Calculated properties

r2SCAN+rVV10 gives KBaInAs2 (C2/m) a modulus of the barium nuclear quadrupole coupling e²Qq/h of 67.6 MHz, a highest Ba NQR frequency of 34.2 MHz, an electric field gradient V$_{zz}$ at In of -5.02 ×10²¹ V/m², a η of the EFG at In of 0.25, a modulus of the indium nuclear quadrupole coupling e²Qq/h of 93.7 MHz and a highest In NQR frequency of 15.5 MHz.

r2SCAN gives Sc$_3$PdAl$_3$Sn$_2$ (P-62m) an electron occupation of the 5s subshell per tin atom of 1.3, a tin 5s band centre (filled states only, Fermi level at zero) of -8.42 eV, an electron occupation of the 5p subshell per tin atom of 3.1 and a tin 5p band centre (filled states only, Fermi level at zero) of -3.29 eV.

r2SCAN predicts that LuCu2ScO2Se2 (P4mm) has a Sc–O nearest-neighbor distance of 2.10 angstrom, a Lu–O nearest-neighbor distance of 2.19 angstrom and a Cu–Se nearest-neighbor distance of 2.48 angstrom.

r2SCAN+rVV10 predicts that CaAcBiTe (R3m) has a density of states effective mass for electrons of 0.81 m0, a 300 K effective density of conduction-band states N$_C$ of 1.8e+19 per cm³, a spacing of the two lowest CBs of 2.26 eV, a hole effective mass of 0.55 m0, a hole density-of-states effective mass of 0.81 m0 and an effective DOS N$_v$ (T = 300 K) of 1.8e+19 per cm³.

r2SCAN gives Ba2Pt3ZnSn4 (P-4m2) a Drude plasma frequency of 4.42 eV, a root-mean-square Fermi velocity of 6.40 ×10⁵ m/s, a resistivity–mean free path product (ρλ) of 16.8 ×10⁻¹⁶ Ω m², a min. plasma freq. of 3.29 eV, a Drude plasma energy (maximum over directions) of 4.89 eV and a resistivity × MFP along the best axis of 13.7 ×10⁻¹⁶ Ω m².

r2SCAN+rVV10 predicts that CaInSnBi (Pmmm) has an absorptive part of the interband relative permittivity at 0.5 eV of 91, an absorptive part of the interband relative permittivity at 0.75 eV of 57, an absorptive part of the interband relative permittivity at 1 eV of 42, an absorptive part of the interband relative permittivity at 1.25 eV of 30, an absorptive part of the interband relative permittivity at 1.5 eV of 23 and an absorptive part of the interband relative permittivity at 2 eV of 18.

r2SCAN gives NbMnPd$_6$ (P4/mmm) a logarithmic volume derivative of the magnetic moment of 0.13 and a bulk modulus −V(∂P/∂V) of 183 GPa.

r2SCAN predicts that TlFe$_2$S$_2$ (Cmcm) has an energy above the hull (EAH) of 19 meV atom⁻¹, an E$_{coh}$ of 3.94 eV/atom, a mass per unit volume of 6.43 g/cm³ and a ΔE$_f$ with SOC of -0.442 eV/atom.

r2SCAN predicts that HfMoCu (P4/nmm) has a N_5d(E$_F$) of Hf in states/(eV·Hf atom) of 0.51, a N_4d(E$_F$) of Mo in states/(eV·Mo atom) of 0.34 and a N_3d(E$_F$) of Cu in states/(eV·Cu atom) of 0.053.

r2SCAN+U gives olivine LiFeAsO4 (Pnma) a mean atomic volume of 11 Å^3/atom.

r2SCAN+rVV10 predicts that Rb$_2$TaNiS$_4$ (Fddd) has an electric field gradient V$_{zz}$ at Rb of 1.89 ×10²¹ V/m², a η of the EFG at Rb of 0.78, a modulus of the rubidium nuclear quadrupole coupling e²Qq/h of 6.09 MHz, a highest Rb NQR frequency of 3.34 MHz, an electric field gradient V$_{zz}$ at Ni of -18.1 ×10²¹ V/m² and a η of the EFG at Ni of 0.16.

r2SCAN+rVV10 gives ordered GaSb$_{0.75}$As$_{0.25}$ (P-43m) a splitting of the top two valence bands of 0.00 eV.